When near-interfacial V_O in an amorphous HfO₂/SiO₂ bilayer, both layers amorphous (1.5 Å into the amorphous SiO2 from interface 1, total charge 0, reaction: the O vacancy + H2 → 2 H on its cations) is calculated with HISS (remark: one path at one site in one model; the H2 is bound to the site; not checked against measurements), the E_IS − E(site⁰) − E(H₂, gas) is 0.06 eV, the apparent reaction barrier measured from the isolated neutral site and gaseous H₂ is 0.23 eV and the ΔE_FS vs. neutral site + H₂(g) is -0.70 eV.